r²SCAN run on C15 ScNi₂, substitutional Hf on the Sc site (Hf_Sc), 1-in-8 replacement finished: ΔE_sub = 0.12 eV
GGA-PBEsol run on intermetallic Co₂Cu₃(001) slab (Immm), 12.2 Å thick film finished: magnetic moment per atom = 0.65 μB per atom